DFT results

formula  symmetry  case  functional  log10 of Cu's ionic conductivity (or its upper limit) at 600 K with 4% of its sites empty, in dynamics under a potential corrected by DFT [S/cm]  activation energy of Cu's diffusion with 4% of its sites empty, in dynamics under a potential corrected by DFT [eV]
V4Cu2O11  C2/m, #12  element: Cu, temperature: 600, vacancies: 4  PET-MAD corrected by r²SCAN+U, by classical dynamics  -1.58  0.10